Simulation summary

HSE06 hybrid DFT gives SrCuSb (P63/mmc) a theoretical minimum direct band gap of 0.959 eV. MACE-MPA-0 (machine-learned potential) gives YScTaNbO8 (P2) (+1% uniaxial strain along [100]) an atomic volume of 12.7 Å3/atom.